formula, space group, functional, remark, mixing energy relative to In2O3 and Sc2O3 in the C2/m structure [meV per atom]
Sc4In2O9, #8, GGA-PBE, doubtful: it includes the strain energy of another functional's geometry, 26.89